Formula & System & Functional & Remark & Dissociation constant (pKa, 25 °C) \\
\hline
the aqueous equilibrium C6H5NO2 ⇌ C6H4NO2⁻ + H⁺ & ligand, in any protonation state: picolinate & r2SCAN-D4/SMD//B3LYP-D4 with no outer waters and a literature proton hydration energy & the same calculation in ωB97M-V/SMD missed its lab check; the method's mean absolute error on like measurements is 3.4 log units & 8.4 \\